Calculated properties

At the r2SCAN+rVV10 level, tetragonal (P42/nmc) Hf0.5Zr0.5O2 with Al on 6.25% of the cation sites, Sc on 6.25% of the cation sites and compensating vacancies on 3.12% of the O sites (stress-free, one quasi-random Hf14Zr14Al2Sc2O62 cell) (remark: not checked against measurements; the tetragonal cell is distorted, and is tetragonal only on average) shows a calculated electronic band gap (counting any defect levels) of 4.5 eV.